Task: estimate the DD-RSH-CAM result for an antimony dopant on a titanium site in ordered Hf0.8Ti0.2S2 [#164] (site fraction 1/4).
Answer: theoretical widest gap near the Fermi level 0.364 eV and theoretical gap between filled and empty levels 0.000 eV

Q: What does DFT (LDA) give for the (110) surface of RuCoGa2 [Fm-3m] (6.2 Å film) (remark: doubtful)?
A: The net magnetic moment is 0.11 μB per atom.

Task: estimate the DFT (PBEsol) result for a (100)-cut slab of TaGa2Al intermetallic (film thickness ca. 11 Å, Miller indices {110} referred to the underlying tetragonal lattice).
Answer: work function 4.33 eV

Task: estimate the DFT (PBEsol) result for neutral interstitial hydrogen in hafnium tin oxide (HfSnO4) [#113] (supercell size: 24 atoms, reference: pure elements).
Answer: formation energy 1.17 eV

Task: estimate the CAM-B3LYP result for bismuth telluride (BiTe) [#164] (remark: doubtful).
Answer: theoretical widest gap near the Fermi level 1.549 eV and theoretical gap between filled and empty levels 1.549 eV

Task: estimate the r2SCAN+rVV10 result for the (110) surface of Mg2ScPd [F-43m] (7.1 Å film).
Answer: density of states within about 0.2 eV of the Fermi level 0.788 states/eV per atom

Task: estimate the DFT (LDA) result for a sulfur dopant on an oxygen site in lithium strontium niobium oxide (Li3SrNb4O12) [#204] (site fraction 1/24) (remark: doubtful: it includes the strain energy of another functional's geometry).
Answer: substitution energy 4.54 eV

Task: estimate the BLYP+D3 result for a selenium dopant on a sulfur site (next to 1 Sb) in a sheet of SbS2 (site fraction 1/20) (remark: doubtful: the cells may differ in a second way, such as a distortion that only some of them made, so their differences needn't come from the stated change).
Answer: ionization potential 4.50 eV

Task: estimate the DFT (r2SCAN) result for Si4PN3 [#12].
Answer: volume 14.2 Å³ per atom

Task: estimate the MS-B86bl result for Se substituting for P (8-fold site) in CsZn4P3 [P4/mmm] (1 in 12) (remark: doubtful: it includes the strain energy of another functional's geometry).
Answer: substitution energy 0.01 eV

Task: estimate the SevenNet-l3i5 (machine-learned potential) result for a neutral Fe-on-Al antisite in FeAl [Imma] (36-atom cell, Fe-rich).
Answer: formation energy -0.25 eV

Task: estimate the hybrid DFT (HSE06) result for neodymium scandium oxide (NdScO4) [#8] (remark: doubtful: it includes the strain energy of another functional's geometry).
Answer: energy of mixing from ScO2 and NdO2 in the C2/m structure 82.42 meV/atom

Task: estimate the DFT (PBEsol) result for scandium zirconium nitride (Sc4ZrN4) [#87].
Answer: volume 12.6 Å³ per atom

Task: estimate the PBEsol+D3(BJ) result for a gallium dopant on a zinc site in beryllium zinc sulfide (BeZnS2) [#122] (site fraction 1/8) (remark: doubtful).
Answer: net spin moment of the cell 0.100 μB and largest spin moment on one atom 0.025 μB

Q: What does WC give for cadmium zinc telluride (Cd2ZnTe3) [#9]?
A: The theoretical smallest direct gap is 0.769 eV.

Task: estimate the DFT (PBEsol) result for a (001) slab of rubidium gold cadmium sulfide (RbAuCdS2) [#54] (film 13.9 angstroms in thickness).
Answer: theoretical band gap 0.45 eV
Measurements on bulk RbAuCdS2 (orthorhombic) find a band gap of 2.81 eV.

Task: estimate the DFT (PBEsol) result for the (11-20) Ba2TlPCl2 surface [#187] (film 8.9 angstroms in thickness).
Answer: theoretical smallest direct gap 0.498 eV

Q: What does HISS give for Ta3MnRu2 [P4/mmm]?
A: The density of states within about 0.4 eV of the Fermi level is 0.516 states/eV per atom.

Task: estimate the DFT (r2SCAN) result for Sc2ZrZn intermetallic [#123].
Answer: lattice constant a 3.239 Å, lattice constant c 8.082 Å, density 4.828 g/cm³, mean distance to the nearest neighbour 2.981 Å and shortest distance between two atoms 2.903 Å

Task: estimate the DFT (PBEsol) result for Al substituting for Cd (site 2 of 2) in CdZn2S3 [Cm] (1 in 6).
Answer: substitution energy 0.17 eV

Task: estimate the HSE06+D3(BJ) result for AlBrI2 [#8].
Answer: theoretical widest gap near the Fermi level 3.355 eV and theoretical gap between filled and empty levels 3.355 eV

Q: What does hybrid DFT (HSE06) give for a neutral indium vacancy defect (site 1 of 2) in calcium indium tin oxide (CaIn2SnO6) [#146] (supercell size: 30 atoms, reference: pure elements) (remark: doubtful: it includes the strain energy of another functional's geometry)?
A: The formation energy is 8.81 eV.

Q: What does SevenNet-l3i5 (machine-learned potential) give for Sc2Zr3Zn2 intermetallic [#160]?
A: The lowest optical phonon at the zone centre (negative if imaginary) is 47.84 cm⁻¹.

Q: What does SevenNet-0 (machine-learned potential) give for a neutral gold vacancy defect (site 4 of 4) in Au8Cu3 intermetallic [#12] (supercell of 33 atoms, under copper-rich conditions)?
A: The formation energy is 0.30 eV.

Task: estimate the DFT (PBEsol) result for the (100) ordered W0.75Mo0.25 surface [#139] (film 11.1 angstroms in thickness).
Answer: work function 4.77 eV

Q: What does r2SCAN-L give for a ruthenium dopant on a lithium site in layered LiNbO2 (site fraction 1/8)?
A: The net spin moment of the cell is 1 μB and the largest spin moment on one atom is 0.732 μB.

Q: What does hybrid DFT (HSE06) give for the (100) surface of YPdBC [P4/nmm] (11.1 Å film)?
A: The density of states within about 0.2 eV of the Fermi level is 0.160 states/eV per atom.

Task: estimate the DFT (r2SCAN) result for NaNiO6I [P312].
Answer: lattice constant a 4.935 Å and lattice constant c 5.189 Å
Measurements on it find a = 4.962, c = 5.148 Å (trigonal, powder diffraction).

Task: estimate the DFT (r2SCAN) result for a (100) slab of CoPt2Cu4 intermetallic [#71] (film 5.3 angstroms in thickness).
Answer: work function 4.61 eV

Q: What does PBEsol+D3 give for a neutral lithium vacancy defect (site 2 of 2) in lithium aluminum gallium oxide (Li3AlGa2O6) [#12] (supercell size: 36 atoms, reference: pure elements) (remark: doubtful: it includes the strain energy of another functional's geometry)?
A: The formation energy is 5.31 eV.

Task: estimate the DFT (PBEsol) result for a (100) slab of strontium tin sulfide (SrSnS2) [#31] (film 10.4 angstroms in thickness).
Answer: surface energy 0.66 J/m²

Q: What does hybrid DFT (HSE06) give for the (110) surface of SrSiAs2 [I-42d] (7.5 Å film)?
A: The ionization potential is 4.46 eV.